Cl diffusion along the Σ5 (310)[001] symmetric tilt grain boundary in fcc Ag was studied in r2SCAN (remark: this method missed its lab check), where its energy of substitutional Cl above the most favourable Cl configuration there equals 0.00 eV, its E(Cl_Ag + V_Ag pair) − E(most stable Cl state there) equals 0.17 eV and its interstitial or interstitialcy Cl defect energy, with the most stable Cl state there as zero equals 0.21 eV.